Calculated properties

A native O interstitial in zinc monoxide (charge +1, spin 1/2, about C1 symmetry, nucleus: Zn with 4 O at 1.92 to 2.10 Å, 2.1 Å from the atom with the most spin) was studied in DD-PBE0 on HSE06 geometries, where its ⁶⁷Zn quadrupolar coupling constant C_Q equals 42.6 MHz and its N↑ − N↓ in the atom's Voronoi cell equals 0.015 electrons.
Within harmonic transition-state theory on r2SCAN+rVV10//rev-vdW-DF2, the reaction MoCp(CO)2(NO)* → Mo(cyclo[CCHCHCHCH])(CO)2(NO)* + H* on Mo(110) (remark: the same calculation in rev-vdW-DF2 missed its lab check on barriers; a ligand is bound by another atom than usual; it probably has a faster way to split) is found to have a log10 k_b (s⁻¹ per site, unit coverages) at 300 °C of -9.1.
The etch step (*N)3SiF + HF(g) + NH3(g) → (*N)2SiF2 + *NH + NH3(g) (HF breaking the Si-N back bond, with NH3 as the proton's relay) on F/NH-terminated a-Si3N4 (4.3 F/nm², 4.3 NH/nm²) (Si site with initial bond lengths Si-F 1.58 Å and Si-N 1.73, 1.77, 1.80 Å, breaking the 1.80 Å bond, 1.16 nm² cell) was studied in r2SCAN+rVV10 (remark: its edge-sharing tetrahedra may be unusually reactive; one patch of a glass that a learned potential made; one site of one small amorphous model; the surface is metastable, as it has a lower form), where its equilibrium length of the product's new Si-F bond equals 1.58 Å and its equilibrium length of the product's new N-H bond equals 1.02 Å.
Within r2SCAN meta-GGA, vacancy-compensated Y-doped Hf0.5Zr0.5O2 in the antipolar Pbca structure, 6.25% Y on cation sites, 1.56% V_O on O sites (fully relaxed, single Hf15Zr15Y2O63 SQS) (remark: not checked against measurements) is found to have a ΔE relative to the polar Pca2_1 phase of -9.2 meV per formula unit.
the aqueous equilibrium [TeCl4(H2O)2] + Cl⁻ ⇌ [TeCl5]⁻ + 2 H2O was studied in ωB97M-V/SMD//B3LYP-D4 with no outer waters (remark: this method missed its lab check; the method's mean absolute error on like measurements is 8.1 log units), where its log10 K_assoc at T = 25 °C equals 11.6 and its Δ_rG° at 25 °C equals -66.0 kJ/mol.
Within HSE06 on r2SCAN geometries, a Ga atom (bonded to 4 O; 3.16 Å from the defect) at an O vacancy (charge +2; the missing O was bonded to 1 In, 1 Ga and 1 Zn; nearest metals Ga at 2.3 Å, In at 2.5 Å, Zn at 2.7 Å, Ga at 2.7 Å and Ga at 3.2 Å) in amorphous InGaZnO4 (remark: such values missed their lab check; a learned potential made the glass) is found to have a ⁷¹Ga C_Q of -21.1 MHz.
Within optB88-vdW//rev-vdW-DF2, PtCl2 adsorbed on Si-terminated PtSi(011) (axes b < a < c) (remark: the same calculation in rev-vdW-DF2 missed its lab check on binding energies) is found to have a harmonic free energy of adsorption at 10 Pa and 200 °C of -3.09 eV, a harmonic free energy of adsorption at 10 Pa and 300 °C of -2.84 eV and a harmonic free energy of adsorption at 10 Pa and 400 °C of -2.60 eV.
Within ωB97M-V//ωB97X-D3(BJ), the gas-phase dissociation SeCl(OiPr)⁻ → Se(OiPr) + Cl⁻ (remark: not checked against measurements) is found to have a ΔE_diss(0 K) of 0.72 eV.